First-principles data

Ge1 S1 Se1 (space group Pmmn) was studied in DFT (r2SCAN), where its D$_{calc}$ equals 4.06 g cm⁻³, its energy above the convex hull of competing phases equals 55 meV atom⁻¹ and its atomization energy per atom equals 3.41 eV/atom. In the lab, Ge1 S1 Se1 (α) shows a density of 4 g/cm³.
Within DFT (r2SCAN), Hf3 O8 Zr1 (space group I$\bar{4}$2m) is found to have a D$_{calc}$ of 9.37 g cm⁻³, an energy above the convex hull of competing phases of 43 meV atom⁻¹ and an atomization energy per atom of 7.70 eV/atom.
Within DFT (r2SCAN), Ti2TaN3 (space group P63/mmc) is found to have a D$_{calc}$ of 8.93 g cm⁻³, an energy above the convex hull of competing phases of 11 meV atom⁻¹, an atomization energy per atom of 7.02 eV/atom and a DOS(E$_F$) of 0.28 per eV per atom.
Within r²SCAN+rVV10, Al2 As4 Cd1 Ge1 (space group I$\bar{4}$) is found to have a D$_{calc}$ of 4.71 g cm⁻³ and an atomization energy per atom of 3.48 eV/atom.
Within r²SCAN+rVV10, Cu5 Sb2 Sn6 (space group R$\bar{3}$m) is found to have a D$_{calc}$ of 7.82 g cm⁻³, an atomization energy per atom of 3.58 eV/atom and a DOS(E$_F$) of 0.379 per eV per atom.
rock-salt LaTe was studied in r²SCAN+rVV10, where its D$_{calc}$ equals 6.56 g cm⁻³, its energy above the convex hull of competing phases equals -109 meV atom⁻¹, its atomization energy per atom equals 5.21 eV/atom and its DOS(E$_F$) equals 0.69 per eV per atom. When it is measured, the density is 6.68 g/cm³ (cubic, theoretical density).
Au1 O1 Ti2 (space group P6$_3$/mmc) was studied in DFT (r2SCAN), where its D$_{calc}$ equals 9.50 g cm⁻³, its energy above the convex hull of competing phases equals 167 meV atom⁻¹, its atomization energy per atom equals 5.39 eV/atom and its DOS(E$_F$) equals 0.73 per eV per atom.
Within r²SCAN+rVV10, Bi1 Li1 Se2 (space group Fd$\bar{3}$m) is found to have a D$_{calc}$ of 6.48 g cm⁻³, an energy above the convex hull of competing phases of -22 meV atom⁻¹ and an atomization energy per atom of 3.21 eV/atom.